According to derived from r²SCAN and from AFQMC on cohesion (with the RPA's size correction), Ca3MgO4 (Cmmm) has a cohesive energy per volume by AFQMC of 0.421 eV/Å³.
According to derived from r²SCAN and from AFQMC on cohesion (with the RPA's size correction), LiSiBO4 (I-4) has a cohesive energy per volume by AFQMC of 0.657 eV/Å³.
At the derived from r²SCAN and from AFQMC on cohesion (with the RPA's size correction) level, CaMg3O4 (Cmmm) shows a cohesive energy per volume by AFQMC of 0.495 eV/Å³.